| Compound | Space group | Functional | Result |
|---|---|---|---|
| SrCoO3 | C2/c | r2SCAN+U | EFG tensor eigenvalue V_zz for Sr 5.71 ×10²¹ V/m²; Sr quadrupolar asymmetry parameter η_Q 0.27; magnitude of the Sr quadrupole coupling constant 42.1 MHz; highest ν_NQR(Sr) 6.98 MHz; EFG tensor eigenvalue V_zz for Co -13.7 ×10²¹ V/m²; Co quadrupolar asymmetry parameter η_Q 0.26 |
| RbAgSrCl4 | P21/m | r2SCAN+rVV10 | EFG tensor eigenvalue V_zz for Sr 4.76 ×10²¹ V/m²; Sr quadrupolar asymmetry parameter η_Q 0.81; magnitude of the Sr quadrupole coupling constant 35.1 MHz; highest ν_NQR(Sr) 5.52 MHz |
| C4H8O2S2 | P21/c | r2SCAN+rVV10 | EFG tensor eigenvalue V_zz for O 16.4 ×10²¹ V/m²; O quadrupolar asymmetry parameter η_Q 0.24; magnitude of the O quadrupole coupling constant 10.1 MHz; highest ν_NQR(O) 3.00 MHz; EFG tensor eigenvalue V_zz for S -18.7 ×10²¹ V/m²; S quadrupolar asymmetry parameter η_Q 0.36 |
| Zr3HfAs2P2 | P3m1 | r2SCAN meta-GGA | EFG tensor eigenvalue V_zz for Hf -7.63 ×10²¹ V/m²; Hf quadrupolar asymmetry parameter η_Q 0.00; magnitude of the Hf quadrupole coupling constant 622 MHz; highest ν_NQR(Hf) 133 MHz |
| Ru2CaGeAs | I4mm | r2SCAN meta-GGA | EFG tensor eigenvalue V_zz for Ca -2.89 ×10²¹ V/m²; Ca quadrupolar asymmetry parameter η_Q 0.00; magnitude of the Ca quadrupole coupling constant 2.85 MHz; highest ν_NQR(Ca) 0.611 MHz; EFG tensor eigenvalue V_zz for Ru 3.72 ×10²¹ V/m²; Ru quadrupolar asymmetry parameter η_Q 0.22 |
| Ir2Ru2Ni | C2/c | r2SCAN meta-GGA | EFG tensor eigenvalue V_zz for Ni 0.52 ×10²¹ V/m²; Ni quadrupolar asymmetry parameter η_Q 0.85; magnitude of the Ni quadrupole coupling constant 2.03 MHz; highest ν_NQR(Ni) 1.13 MHz; EFG tensor eigenvalue V_zz for Ru -2.01 ×10²¹ V/m²; Ru quadrupolar asymmetry parameter η_Q 0.26 |
| SnTa3C2 | P6_3/mmc | r2SCAN meta-GGA | EFG tensor eigenvalue V_zz for Sn -23.2 ×10²¹ V/m²; Sn quadrupolar asymmetry parameter η_Q 0.00; EFG tensor eigenvalue V_zz for C -0.04 ×10²¹ V/m² |
| AcY2Na3Te6 | C2/m | r2SCAN+rVV10 | EFG tensor eigenvalue V_zz for Y -0.25 ×10²¹ V/m²; Y quadrupolar asymmetry parameter η_Q 0.48; EFG tensor eigenvalue V_zz for Ac 5.07 ×10²¹ V/m²; Ac quadrupolar asymmetry parameter η_Q 0.19 |
| Sn4Ca | Imma | r2SCAN meta-GGA | EFG tensor eigenvalue V_zz for Ca 1.03 ×10²¹ V/m²; Ca quadrupolar asymmetry parameter η_Q 0.58; magnitude of the Ca quadrupole coupling constant 1.02 MHz; highest ν_NQR(Ca) 0.210 MHz |
| Li2VF6 | P42/mnm | r2SCAN+U | EFG tensor eigenvalue V_zz for Li -0.074 ×10²¹ V/m²; Li quadrupolar asymmetry parameter η_Q 0.30; magnitude of the Li quadrupole coupling constant 0.072 MHz; highest ν_NQR(Li) 0.036 MHz; EFG tensor eigenvalue V_zz for V 9.63 ×10²¹ V/m²; V quadrupolar asymmetry parameter η_Q 0.12 |
| NiZr2SiP | P6_3/mmc | r2SCAN meta-GGA | EFG tensor eigenvalue V_zz for Zr -2.08 ×10²¹ V/m²; Zr quadrupolar asymmetry parameter η_Q 0.00; magnitude of the Zr quadrupole coupling constant 8.84 MHz; highest ν_NQR(Zr) 2.65 MHz; EFG tensor eigenvalue V_zz for Ni 2.04 ×10²¹ V/m²; Ni quadrupolar asymmetry parameter η_Q 0.00 |
| LaPS | Pnma | r2SCAN meta-GGA | EFG tensor eigenvalue V_zz for S 1.34 ×10²¹ V/m²; S quadrupolar asymmetry parameter η_Q 0.69; magnitude of the S quadrupole coupling constant 2.26 MHz; highest ν_NQR(S) 1.21 MHz |